Calculated properties

Formula & Symmetry & Functional & Result \\
\hline
AgGaO2 & I-42d & r²SCAN & volumetric mass density 6.434 g/cm3; mean NN distance 1.978 Å; a-axis lattice constant 5.113 Å; unit-cell edge length c 8.275 Å; average of the 4 shortest interatomic distances from the O site 2.113 Å \\
Li3Lu2ScPt3Sn3 & Imm2 & r²SCAN & volumetric mass density 10.60 g/cm3; mean NN distance 2.812 Å; a-axis lattice constant 4.645 Å; lattice parameter b 13.94 Å; unit-cell edge length c 6.571 Å; mean radius of the first coordination shell around the tin site 2.932 Å \\
AgAlSeS & I212121 & HSE & volumetric mass density 4.433 g/cm3; mean NN distance 2.380 Å; a-axis lattice constant 5.798 Å; lattice parameter b 5.955 Å; unit-cell edge length c 10.67 Å; mean nearest-neighbour (NN) distance of selenium for a coordination number of 4 2.528 Å \\
Fe3CoB2 & Fmm2 & r²SCAN & volumetric mass density 7.631 g/cm3; mean NN distance 2.140 Å; a-axis lattice constant 4.193 Å; lattice parameter b 7.176 Å; unit-cell edge length c 7.176 Å; average of the 15 shortest interatomic distances from the Co site 2.489 Å \\
Ti4MoPd3 & P4/mmm & r²SCAN & volumetric mass density 8.053 g/cm3; mean NN distance 2.702 Å; a-axis lattice constant 3.239 Å; unit-cell edge length c 11.93 Å; average of the 12 shortest interatomic distances from the Mo site 2.857 Å \\
Rb2PdTeSe & Imm2 & r²SCAN & volumetric mass density 4.923 g/cm3; mean NN distance 2.962 Å; a-axis lattice constant 3.926 Å; lattice parameter b 10.50 Å; unit-cell edge length c 7.921 Å; average of the 2 shortest interatomic distances from the Te site 2.638 Å \\
SnPb3S8 & R-3 & HSE & volumetric mass density 5.027 g/cm3; mean NN distance 2.373 Å; a-axis lattice constant 9.816 Å; unit-cell edge length c 11.84 Å; mean nearest-neighbour (NN) distance of lead for a coordination number of 6 2.992 Å; mean nearest-neighbour (NN) distance of tin for a coordination number of 6 2.935 Å \\
Y6Zn3AlGa2 & Immm & r²SCAN & volumetric mass density 5.442 g/cm3; mean NN distance 3.072 Å; a-axis lattice constant 5.041 Å; lattice parameter b 7.157 Å; unit-cell edge length c 15.15 Å; mean nearest-neighbour (NN) distance of aluminum for a coordination number of 8 3.112 Å \\